r²SCAN gives BaCa₂(CO₃)₂F₂ (Cmcm, orthorhombic) an electrons per atom (filled shells, Ba 5p) of 6.0, a band centre from the valence band top (filled shells, Ba 5p) of -10.31 eV, an electrons per atom (filled shells, C 2p) of 1.4, a band centre from the valence band top (filled shells, C 2p) of -5.76 eV, an electrons per atom (filled shells, O 2p) of 4.9 and a band centre from the valence band top (filled shells, O 2p) of -2.86 eV. r²SCAN predicts that La₂Ga₃Sn₃ (Pmmm, orthorhombic) has an electrons per atom (filled shells, Ga 4p) of 1.7, a band centre from the Fermi level (filled shells, Ga 4p) of -2.73 eV, an electrons per atom (filled shells, Sn 5s) of 1.4, a band centre from the Fermi level (filled shells, Sn 5s) of -7.03 eV, an electrons per atom (filled shells, Sn 5p) of 2.4 and a band centre from the Fermi level (filled shells, Sn 5p) of -2.54 eV. r²SCAN predicts that Ti₄ZnBi (Cmmm, orthorhombic) has an electrons per atom (filled shells, Ti 3d) of 3.0, a band centre from the Fermi level (filled shells, Ti 3d) of -1.30 eV, an electrons per atom (filled shells, Zn 3d) of 9.9, a band centre from the Fermi level (filled shells, Zn 3d) of -7.22 eV, an electrons per atom (filled shells, Bi 6s) of 1.6 and a band centre from the Fermi level (filled shells, Bi 6s) of -12.21 eV. r²SCAN+rVV10 gives Na₄LaAc₃Te₈ (R3̄m, rhombohedral) an electrons per atom (filled shells, La 5d) of 1.8, an electrons per atom (filled shells, La 4f) of 0.2, a band centre from the valence band top (filled shells, La 4f) of -0.75 eV, an electrons per atom (filled shells, Ac 6d) of 1.9, an electrons per atom (filled shells, Ac 5f) of 0.4 and a band centre from the valence band top (filled shells, Ac 5f) of -1.93 eV. r²SCAN+rVV10 predicts that Rb₅Pb₃Br₁₂ (P6̄2m, hexagonal) has an electrons per atom (filled shells, Rb 4p) of 6.0, a band centre from the Fermi level (filled shells, Rb 4p) of -9.35 eV, an electrons per atom (filled shells, Pb 6s) of 1.9, a band centre from the Fermi level (filled shells, Pb 6s) of -6.45 eV, an electrons per atom (filled shells, Pb 6p) of 1.4 and an electrons per atom (filled shells, Br 4p) of 5.5. r²SCAN gives Y₂Ir₃Sn₅ (Cmc2₁, orthorhombic) an electrons per atom (filled shells, Sn 5p) of 2.6 and a band centre from the Fermi level (filled shells, Sn 5p) of -3.43 eV. r²SCAN gives Sc₄CoSn (C2/c, monoclinic) an electrons per atom (filled shells, Sn 5p) of 3.5 and a band centre from the Fermi level (filled shells, Sn 5p) of -2.39 eV. r²SCAN+rVV10 predicts that C₁₀H₇BF₂N₂O₂ (P1̄, triclinic) has an electrons per atom (filled shells, C 2p) of 2.6, a band centre from the valence band top (filled shells, C 2p) of -5.21 eV, an electrons per atom (filled shells, H 1s) of 0.7, a band centre from the valence band top (filled shells, H 1s) of -6.30 eV, an electrons per atom (filled shells, B 2p) of 1.0 and a band centre from the valence band top (filled shells, B 2p) of -7.30 eV. r²SCAN+rVV10 gives C₅H₄OS₃ (P2₁/c, monoclinic) an electrons per atom (filled shells, C 2p) of 2.6, a band centre from the valence band top (filled shells, C 2p) of -5.88 eV, an electrons per atom (filled shells, H 1s) of 0.7, a band centre from the valence band top (filled shells, H 1s) of -6.07 eV, an electrons per atom (filled shells, O 2p) of 4.6 and a band centre from the valence band top (filled shells, O 2p) of -4.77 eV. r²SCAN+rVV10 gives PNF₂ (Cmc2₁, orthorhombic) an electrons per atom (filled shells, P 3p) of 1.2, a band centre from the valence band top (filled shells, P 3p) of -6.38 eV, an electrons per atom (filled shells, N 2p) of 4.5, a band centre from the valence band top (filled shells, N 2p) of -2.52 eV, an electrons per atom (filled shells, F 2p) of 5.5 and a band centre from the valence band top (filled shells, F 2p) of -5.25 eV. r²SCAN+rVV10 predicts that K₂MgZn₂Se₄ (C2/m, monoclinic) has an electrons per atom (filled shells, K 3p) of 6.0, a band centre from the valence band top (filled shells, K 3p) of -13.61 eV, an electrons per atom (filled shells, Zn 3d) of 10, a band centre from the valence band top (filled shells, Zn 3d) of -6.52 eV, an electrons per atom (filled shells, Se 4p) of 5.3 and a band centre from the valence band top (filled shells, Se 4p) of -1.97 eV. r²SCAN predicts that Ti₂FeCoRh₂Al₂ (P4̄m2, tetragonal) has an electrons per atom (filled shells, Rh 4d) of 8.3, a band centre from the Fermi level (filled shells, Rh 4d) of -3.72 eV, an electrons per atom (filled shells, Al 3p) of 2.5 and a band centre from the Fermi level (filled shells, Al 3p) of -3.68 eV. r²SCAN gives NiRhB (Fdd2, orthorhombic) an electrons per atom (filled shells, Ni 3d) of 8.8, a band centre from the Fermi level (filled shells, Ni 3d) of -1.65 eV, an electrons per atom (filled shells, Rh 4d) of 8.2, a band centre from the Fermi level (filled shells, Rh 4d) of -3.51 eV, an electrons per atom (filled shells, B 2p) of 2.5 and a band centre from the Fermi level (filled shells, B 2p) of -4.55 eV. r²SCAN+rVV10 predicts that Sc₃In₃UTe₈ (R3̄m, rhombohedral) has an electrons per atom (filled shells, U 5f) of 2.9, a band centre from the Fermi level (filled shells, U 5f) of -0.67 eV, an electrons per atom (filled shells, Te 5s) of 1.7, a band centre from the Fermi level (filled shells, Te 5s) of -11.13 eV, an electrons per atom (filled shells, Te 5p) of 4.5 and a band centre from the Fermi level (filled shells, Te 5p) of -2.70 eV. r²SCAN+rVV10 gives C₁₄H₁₀F₆N₂ (P1̄, triclinic) an electrons per atom (filled shells, F 2p) of 5.0 and a band centre from the valence band top (filled shells, F 2p) of -6.87 eV. r²SCAN predicts that LiBaNb₂O₆F (I4̄m2, tetragonal) has an electrons per atom (filled shells, Ba 5p) of 5.9, a band centre from the valence band top (filled shells, Ba 5p) of -10.52 eV, an electrons per atom (filled shells, Nb 4d) of 2.6, a band centre from the valence band top (filled shells, Nb 4d) of -3.79 eV, an electrons per atom (filled shells, O 2p) of 4.9 and a band centre from the valence band top (filled shells, O 2p) of -2.46 eV. r²SCAN+U gives Fe₃(SO₄)₄·2H₂O (P2₁/c, monoclinic) an electrons per atom (filled shells, O 2p) of 4.9 and a band centre from the valence band top (filled shells, O 2p) of -4.97 eV. r²SCAN predicts that Sr₂Pt₄Zn₃Sn (P4̄m2, tetragonal) has an electrons per atom (filled shells, Sn 5p) of 3.0 and a band centre from the Fermi level (filled shells, Sn 5p) of -3.62 eV. r²SCAN+rVV10 gives La4SeBr5 (C2/m) an electrons per atom (filled shells, Br 4p) of 5.3 and a band centre from the Fermi level (filled shells, Br 4p) of -5.50 eV. r²SCAN predicts that MgSn5 (C2/m) has an electrons per atom (filled shells, Sn 5s) of 1.7, a band centre from the Fermi level (filled shells, Sn 5s) of -6.60 eV, an electrons per atom (filled shells, Sn 5p) of 2.5 and a band centre from the Fermi level (filled shells, Sn 5p) of -3.28 eV. r²SCAN+rVV10 gives Tl2InI3 (Immm) an electrons per atom (filled shells, Tl 6s) of 2.0, a band centre from the valence band top (filled shells, Tl 6s) of -4.73 eV, an electrons per atom (filled shells, Tl 6p) of 0.9, an electrons per atom (filled shells, In 5s) of 1.9, a band centre from the valence band top (filled shells, In 5s) of -3.02 eV and an electrons per atom (filled shells, In 5p) of 1.0. r²SCAN gives SnV₂O₆ (C2/m, monoclinic) an electrons per atom (filled shells, O 2p) of 4.9 and a band centre from the Fermi level (filled shells, O 2p) of -4.94 eV. r²SCAN predicts that La₂CoRhGe₄ (Amm2, orthorhombic) has an electrons per atom (filled shells, Rh 4d) of 8.4, a band centre from the Fermi level (filled shells, Rh 4d) of -2.71 eV, an electrons per atom (filled shells, Ge 4s) of 1.4, a band centre from the Fermi level (filled shells, Ge 4s) of -8.74 eV, an electrons per atom (filled shells, Ge 4p) of 2.8 and a band centre from the Fermi level (filled shells, Ge 4p) of -2.96 eV. r²SCAN+rVV10 predicts that K₂U₂ZrS₆ (C2/m, monoclinic) has an electrons per atom (filled shells, S 3p) of 4.7 and a band centre from the Fermi level (filled shells, S 3p) of -3.86 eV.